## CaHg3 in P6_3/mmc, (30-31)-oriented surface
r2SCAN results
γ_surf: 0.55 J/m2

## film of bcc Li (110) on hexagonal Hf2S (0001)
r2SCAN+rVV10 results
work of separation: 2.74 J/m2
shortest film–substrate distance: 2.26 Å
Φ(Li) − Φ(Hf2S): -2.65 eV

## Pm-3m ScPd3(111) on R-3c AlF3(0001), fit 2
r2SCAN+rVV10 with HSE06 band edges results
remark: this method failed a lab check: a barrier's change between two metals on one substrate
Schottky barrier height for electrons: 3.75 eV
Schottky barrier height for holes: 7.00 eV

## In0.25Al0.625Ga0.125As/GaAs on GaAs(001)
HSE06 + spin-orbit coupling results
E_c(GaAs) - E_c(In0.25Al0.625Ga0.125As): -0.247 eV
E_v(In0.25Al0.625Ga0.125As) - E_v(GaAs): -0.238 eV
calculated band gap E_g of In0.25Al0.625Ga0.125As: 1.79 eV
calculated band gap E_g of GaAs: 1.30 eV

## film of cubic YMg (110) on cubic La2Hf2O7 (110)
r2SCAN+rVV10 results
remark: this method failed a lab check: work of separation
work of separation: 1.19 J/m2

## film of cubic TmMg (100) on C49 ZrSi2 (010)
r2SCAN+rVV10 results
work of separation: 4.16 J/m2
shortest film–substrate distance: 2.90 Å
Φ(TmMg) − Φ(ZrSi2): -2.32 eV

## P-3m1 BaMg2As2(0001) on Fddd Ag2SO4(001)
r2SCAN+rVV10 results
work of separation: 1.24 J/m2
shortest film–substrate distance: 1.99 Å
interface dipole potential step ΔV: -1.24 eV

## GaAs0.875Sb0.125/GaAs interface on a (110) GaAs0.875Sb0.125 substrate
HSE06 + spin-orbit coupling results
E_c(GaAs) - E_c(GaAs0.875Sb0.125): -0.00163 eV
E_v(GaAs0.875Sb0.125) - E_v(GaAs): 0.135 eV
calculated band gap E_g of GaAs0.875Sb0.125: 0.992 eV
calculated band gap E_g of GaAs: 1.13 eV

## film of rhombohedral KYS2 (10-14) on cubic SiGe (110)
r2SCAN+rVV10 results
work of separation: 0.680 J/m2
shortest film–substrate distance: 2.26 Å
interface dipole potential step ΔV: -1.81 eV

## film of fcc Ag (111) on orthorhombic SrZnO2 (001)
r2SCAN+rVV10 results
shortest film–substrate distance: 2.27 Å
interface dipole potential step ΔV: 0.954 eV

## film of hexagonal NbN (10-10) on cubic In2O3 (110)
r2SCAN+rVV10 results
shortest film–substrate distance: 1.86 Å
interface dipole potential step ΔV: 1.38 eV

## film of bcc Nb (110) on SiC (110) (F-43m)
r2SCAN+rVV10 results
shortest film–substrate distance: 2.12 Å
interface dipole potential step ΔV: -0.292 eV

## sulvanite-type Cu3VSe4 (100)/cubic SrTiO3 (100) heterojunction
r2SCAN+rVV10 with HSE06 band edges results
E_v(Cu3VSe4) - E_v(SrTiO3): 1.50 eV
E_c(Cu3VSe4) - E_c(SrTiO3): -0.144 eV

## film of rock-salt GdSb (100) on cubic RuAl (100), coincidence cell 4
r2SCAN+rVV10 results
work of separation: 4.29 J/m2
shortest film–substrate distance: 2.67 Å
Φ(GdSb) − Φ(RuAl): -0.453 eV

## film of hexagonal BeO (10-10) on tetragonal Sr4As2O (110)
r2SCAN+rVV10 results
work of separation: 0.821 J/m2
shortest film–substrate distance: 2.37 Å
interface dipole potential step ΔV: 1.40 eV

## CsCl-type TbZn (110) contact on rhombohedral AlF3 (01-12)
r2SCAN+rVV10 with HSE06 band edges results
remark: this method failed a lab check: a barrier's change between two metals on one substrate; 4f levels left out
Schottky barrier height for electrons: 2.79 eV
Schottky barrier height for holes: 7.95 eV

## film of monoclinic ZrSe3 (001) on cubic AlAs (100)
r2SCAN+rVV10 results
work of separation: 0.493 J/m2
shortest film–substrate distance: 2.47 Å
interface dipole potential step ΔV: -0.421 eV

## cubic GaAs (110)/cubic Ge (110) heterojunction
r2SCAN+rVV10 with HSE06 band edges results
E_v(GaAs) - E_v(Ge): -0.578 eV
E_c(GaAs) - E_c(Ge): 0.0572 eV
expt.: the interface of Ge with GaAs: valence band offset = 0.49 eV (Ge's edge is the higher, average over several GaAs faces, amorphous and crystalline Ge, photoemission), conduction band offset = 0.268 eV (GaAs's edge is the higher, 300 K)

## GeI2/HfSSe heterobilayer
r2SCAN+rVV10 with HSE06 band edges results
remark: this method failed a lab check: barrier for holes
E_v(HfSSe) - E_v(GeI2): 0.0702 eV

## Rh3Ir5 in P4/mmm
r2SCAN results
volume: 14.0 Å³ per atom

## film of orthorhombic RuGa2 (001) on orthorhombic BaCl2 (001)
r2SCAN+rVV10 results
work of separation: 0.631 J/m2
shortest film–substrate distance: 2.61 Å
interface dipole potential step ΔV: 0.926 eV

## P21/c As2Se3(010) on I4/m Ba2CaWO6(112)
r2SCAN+rVV10 results
work of separation: 0.578 J/m2
shortest film–substrate distance: 1.79 Å
interface dipole potential step ΔV: 0.804 eV

## P4/mmm FePt(100) on P-6m2 WC(10-10)
r2SCAN+rVV10 results
work of separation: 4.40 J/m2
shortest film–substrate distance: 1.99 Å
Φ(FePt) − Φ(WC): -0.899 eV

## film of orthorhombic Sr2SnS4 (100) on tetragonal GeO2 (100)
r2SCAN+rVV10 results
work of separation: 0.305 J/m2
shortest film–substrate distance: 2.62 Å
interface dipole potential step ΔV: -0.672 eV

## film of fcc Ag (111) on trigonal GaAsO4 (0001), coincidence cell 3
r2SCAN+rVV10 results
shortest film–substrate distance: 2.30 Å
interface dipole potential step ΔV: -1.18 eV

## film of rock-salt HoAs (100) on fcc Cu (100), coincidence cell 2
r2SCAN+rVV10 results
work of separation: 1.84 J/m2
shortest film–substrate distance: 2.41 Å
Φ(HoAs) − Φ(Cu): -0.580 eV

## rutile IrO2 (110) contact on cubic LiBr (100)
r2SCAN+rVV10 with HSE06 band edges results
remark: this method failed a lab check: a barrier's change between two metals on one substrate
Schottky barrier height for electrons: 3.97 eV
Schottky barrier height for holes: 2.16 eV

## ZnGaPS in R3m
r2SCAN+rVV10 results
volume: 19.8 Å³ per atom

## film of orthorhombic Ni2Ge (001) on fcc Au (111)
r2SCAN+rVV10 results
work of separation: 2.88 J/m2
shortest film–substrate distance: 2.52 Å
Φ(Ni2Ge) − Φ(Au): -0.433 eV

## film of tetragonal Ta5Ge3 (110) on hexagonal Ru (0001)
r2SCAN+rVV10 results
work of separation: 5.04 J/m2
shortest film–substrate distance: 2.41 Å
Φ(Ta5Ge3) − Φ(Ru): -1.03 eV

## Fm-3m PbS(110) on I-42m Cu2HgSiTe4(110), fit 3
r2SCAN+rVV10 results
work of separation: 0.652 J/m2
shortest film–substrate distance: 2.17 Å
interface dipole potential step ΔV: -0.305 eV

## film of cuprite Cu2O (111) on cubic ZnGa2O4 (111), coincidence cell 2
r2SCAN+rVV10 results
work of separation: 1.90 J/m2
shortest film–substrate distance: 1.88 Å
interface dipole potential step ΔV: 0.748 eV